Calculated properties

Within HSE06 on r2SCAN+rVV10 geometries, antipolar Pbca-HfO₂ with 3.12% of the host cations replaced by cobalt and 1.56% of the oxygen sites left vacant to compensate (no applied stress, one SQS realization with cell contents Hf₃₁CoO₆₃) (remark: not checked against measurements) is found to have an offset of the highest occupied level from that of the polar Pca2_1 phase, aligned at the anions of -0.05 eV and a lowest unoccupied level relative to that of the polar Pca21 phase, aligned at the anions of -0.01 eV.

Within RPBE on r2SCAN geometries, an added Ge atom in a-Ti₃₇Al₂₇C₃₆ (seeded in the largest open-volume sites and relaxed, site-averaged) (remark: not checked against measurements; a learned potential made the glass) is found to have a solution energy with bulk germanium as the reference state of 0.52 eV.

Within r2SCAN+rVV10+SOC, the Cr adatom defect in free-standing monolayer h-BN (remark: such values missed their lab check) is found to have a charge-state transition level (1+/0) referenced to the VBM of 1.09 eV and a (+1/0) charge transition level relative to the vacuum level of -4.95 eV.

Within PBEsol ΔSCF on r2SCAN+rVV10 geometries, a C atom (in CO; bonded to O, and to N and Si of the surface) of reacted CO (inserted into a surface Si-N bond) on amorphous Si3N4 with 4.3 NH2 and 4.3 NH per nm² (coverage 0.86 per nm²) (remark: not checked against measurements; one small patch, and a learned potential made the glass; the surface is metastable, as it has a lower form; other products may be lower; less sure, as electrons probably drifted into a level that the hole pulls down) is found to have a C 1s binding energy minus that of C bonded to O in gaseous CO of -5.87 eV.

thermal ALD of TaSi2 on Si-terminated TaSi2(10-12) from TaBr5, then SiH2I2 (doses: 10 Pa for 2 s then 100 Pa for 10 s, with 5 s purges) was studied in a mean-field microkinetic model on optB88-vdW//rev-vdW-DF2 (worse than guessing on published processes) (remark: this model missed its lab check; some by-products' volatility is assumed; near this end, the outcome rests on a by-product's vapour pressure, which is very unsure), where its ALD window start temperature (temperature scan 50 to 400 °C) equals 225 °C.

the reaction Ir(cod)(Cp)* → Ir(cyclo[CCHCHCHCH])(cod)* + H* on Ir(111) (cod: 1,5-cyclooctadiene) was studied in harmonic transition-state theory on rev-vdW-DF2 (remark: this method missed its lab check on barriers; the barrier may be too low, as DFT didn't follow the whole path), where its log10 of the forward rate constant in s⁻¹ at 200 °C equals 12.9, its log10 of the forward rate constant in s⁻¹ at 300 °C equals 12.8, its log10 of the forward rate constant in s⁻¹ at 400 °C equals 12.8, its log10 of the site-normalized backward rate constant in s⁻¹ at unit coverages, 300 °C equals -11.5 and its log₁₀ of the surface reaction probability per collision from the gas phase at 300 °C equals 0.0.

Within r2SCAN+rVV10//rev-vdW-DF2, orthorhombic SiP (remark: not checked against measurements) is found to have a heat of formation (from solid Si and black phosphorus) of -0.2 eV atom⁻¹.

The reaction SiCl4(g) + H* → SiCl3* + HCl(g) (exchange with a surface group; the two bonds swap partners) at a surface Si atom on hydrogen-terminated Si(111) surface (simulation cell of area 1.15 nm²) was studied in HSE06-D3(BJ)//r2SCAN+rVV10 with a ωB97M-V cluster correction (remark: not checked against measurements), where its E_a (from the adsorbed state) equals 2.95 eV, its ΔE‡ relative to separated reactants equals 2.56 eV, its E(TS) − E(adsorbed products) equals 2.34 eV and its overall barrier height including desorption, max(E_j − E_i) over all states i and later states j equals 2.95 eV.